Cs3CuNiO5 (space group C2/m)
functional: r2SCAN
maximum atomic magnetic moment μ_max: 0.93 μ_B
saturation magnetisation μ_0M_s: 0.00 T
magnetic energy difference ΔE = E_other − EFM (lowest-energy other order): -1 meV per magnetic atom

N2O5S7 (space group P1)
functional: r²SCAN+D4
volume: 19.1 Å³/atom

Fr2CuIr(CN)6 (space group Fm-3m)
functional: HSE06
calculated direct gap Eg^dir: 3.40 eV

ZnBeGa2Te5 (space group P1), no spin
functional: r2SCAN
volume: 29.0 Å³/atom

SnO (space group Cmce)
functional: HSE06
calculated direct gap Eg^dir: 2.50 eV
experiment: SnO (P4/nmm): smallest direct gap 2.5 eV

ScSi3Ti4 (space group Cmcm)
functional: PBE
ρ: 4.11 g/cm^3
energy above the convex hull of competing phases: 5 meV per atom
E_coh per atom: 5.63 eV per atom
DOS at the Fermi level: 0.60 per eV per atom

ordered RbI0.8Br0.2 (space group P-6m2)
functional: r²SCAN+rVV10
enthalpy of formation: -1.74 eV per atom

CeRhSi (space group P2_13)
functional: r2SCAN
calculated band-gap energy: 0.00 eV